DFT results

- clinopyroxene NaFeGe₂O₆, neutral V_O defect (2-fold site), 40-atom simulation cell: DD-r2SCANH (remark: not the ground state) computed widest gap near the Fermi level 3.293 eV, computed gap between filled and empty levels 3.293 eV, net spin moment of the cell 20 μB, largest spin moment on one atom 4.225 μB
- stannite Cu2ZnSiTe4 (I-42m), Cr substituting for Zn, 1 in 4: HSE06 hybrid DFT (remark: doubtful: the run may have ended in a false, metastable or unconverged electronic or spin state) computed widest gap near the Fermi level 0.561 eV, computed gap between filled and empty levels 0.000 eV [experimental value: undoped Cu2ZnSiTe4 (stannite, I-42m): band gap 1.47 eV (300 K, direct)]